1. gaseous BeBr2⁻, doublet, anion of: beryllium dibromide: ωB97X-D3(BJ) distance from the beryllium centre to a ligand bromine atom 2.108 Å, Br–Be–Br angle 119 deg
2. gaseous BeBr2: PBE0-D3(BJ) R(Be-Br), central atom-ligand 1.945 Å, IAO partial charge of the central Be atom 1.45 e, Bader charge of the central Be atom 1.68 e
3. gaseous BeBr⁻, singlet, anion of: beryllium monobromide: ωB97X-D3(BJ) interatomic distance d(Be-Br) 2.165 Å